DFT results

rev-vdW-DF2//r²SCAN+rVV10 predicts that AlMe3 adsorbed on hydroxylated α-Al2O3(0001), with 15.3 bridging OH per nm² (coverage 0.73 per nm², intact) (remark: not checked against measurements; counts from the monomer, though the vapour can be largely dimers) has an E_ads (negative for stable adsorption) of -1.49 eV. r²SCAN molecular dynamics gives the recoil ejection of Ge from the surface of pristine (100)-oriented Si0.5Ge0.5 surface with p(2×2)-ordered asymmetric dimers (kick along the outward normal to the Ge atom, which has 1 Ge-Ge and 2 Ge-Si bonds to the surface and lies 0.01 Å below the highest atom, 1.22 nm² cell at 0 K, one trajectory after a recoil of 7.778 eV) a rise in potential energy 13.09 fs into the simulation of 0.85 eV, a rise in potential energy 24.03 fs into the simulation of 2.09 eV, a rise in potential energy 39.16 fs into the simulation of 3.51 eV, a rise in potential energy 57.35 fs into the simulation of 4.47 eV, a rise in potential energy 74.98 fs into the simulation of 4.99 eV and a rise in potential energy 98.53 fs into the simulation of 5.54 eV.